Computed values

Formula; Space group; Functional; Result
Rh₃V; Pmmn; r²SCAN; "states at the Fermi level per eV per atom of its element (V 3d) 0.84; states at the Fermi level per eV per atom of its element (Rh 4d) 0.75"
AlPdBa; Pbcm; r²SCAN; "states at the Fermi level per eV per atom of its element (Ba 5d) 0.61; states at the Fermi level per eV per atom of its element (Pd 4d) 0.12; states at the Fermi level per eV per atom of its element (Al 3p) 0.38"
Zn₆Cr; Fm3̄m; r²SCAN; "states at the Fermi level per eV per atom of its element (Cr 3d) 1.00; states at the Fermi level per eV per atom of its element (Zn 3d) 0.008"
La₈P₃Te₄Se; R3̄m; r2SCAN+rVV10; "states at the Fermi level per eV per atom of its element (La 5d) 0.59; states at the Fermi level per eV per atom of its element (La 4f) 0.091; states at the Fermi level per eV per atom of its element (P 3p) 0.049; states at the Fermi level per eV per atom of its element (Te 5s) 0.002; states at the Fermi level per eV per atom of its element (Te 5p) 0.066; states at the Fermi level per eV per atom of its element (Se 4p) 0.038"
AlZnCo₂; P4/mmm; r²SCAN; "states at the Fermi level per eV per atom of its element (Co 3d) 0.93; states at the Fermi level per eV per atom of its element (Zn 3d) 0.042; states at the Fermi level per eV per atom of its element (Al 3p) 0.11"
RhRuMnNb; F4̄3m; r²SCAN; "states at the Fermi level per eV per atom of its element (Nb 4d) 0.28; states at the Fermi level per eV per atom of its element (Mn 3d) 0.10; states at the Fermi level per eV per atom of its element (Ru 4d) 0.14; states at the Fermi level per eV per atom of its element (Rh 4d) 0.11"
DyPdIn; P-62m; r²SCAN; "states at the Fermi level per eV per atom of its element (Dy 5d) 1.10; states at the Fermi level per eV per atom of its element (Pd 4d) 0.19; states at the Fermi level per eV per atom of its element (In 5s) 0.029; states at the Fermi level per eV per atom of its element (In 5p) 0.83"
1T''-VTe₂; -; r2SCAN+rVV10; "states at the Fermi level per eV per atom of its element (V 3d) 0.96; states at the Fermi level per eV per atom of its element (Te 5s) 0.009; states at the Fermi level per eV per atom of its element (Te 5p) 0.29"
Pt₃Ta₄S₁₆; C2/m; r2SCAN+rVV10; "states at the Fermi level per eV per atom of its element (Pt 5d) 0.030; states at the Fermi level per eV per atom of its element (Ta 5d) 0.19; states at the Fermi level per eV per atom of its element (S 3p) 0.074"
GaPtCa₂; R3m; r2SCAN+rVV10; "states at the Fermi level per eV per atom of its element (Ca 3d) 0.37; states at the Fermi level per eV per atom of its element (Pt 5d) 0.24; states at the Fermi level per eV per atom of its element (Ga 4s) 0.067; states at the Fermi level per eV per atom of its element (Ga 4p) 0.84"
ordered ThSb₀.₅As₀.₂₅P₀.₂₅; P2/m; r2SCAN+rVV10; states at the Fermi level per eV per atom of its element (P 3p) 0.039
Ni₉CeSi₄; I4/mcm; r²SCAN; "states at the Fermi level per eV per atom of its element (Ce 5d) 0.62; states at the Fermi level per eV per atom of its element (Ce 4f) 2.00; states at the Fermi level per eV per atom of its element (Ni 3d) 0.67; states at the Fermi level per eV per atom of its element (Si 3p) 0.37"